First-principles data

[r²SCAN] m-lithium zirconate: formation energy = -3.02 eV/atom; vs experiment: formation enthalpy -1757.3 kJ/mol (298 K)